| compound | space group | theory | Tl 6p orbital occupancy per atom | Bi 6s orbital occupancy per atom | occupied Bi 6s band center relative to the valence band maximum [eV] | Bi 6p orbital occupancy per atom | occupied Bi 6p band center relative to the valence band maximum [eV] |
|---|---|---|---|---|---|---|---|
| CsRb2TlBi2 | Ibam, no. 72 | r2SCAN+rVV10 | 1.8 | 1.8 | -9.82 | 4.1 | -0.91 |